DFT results

| formula | case | theory | shortest intermolecular Cl-Cl contact [Å] | shortest intermolecular Cl-N contact [Å] |
|---|---|---|---|---|
| solid C4H14B2Cl6N2Si2 (SMILES C[Si](C)(Cl)[NH+]1[B-](Cl)(Cl)[NH+]([Si](C)(C)Cl)[B-]1(Cl)Cl) | molecular crystal, space group Pbca, 4 formula units per primitive cell | rev-vdW-DF2 | 3.49 | 3.46 |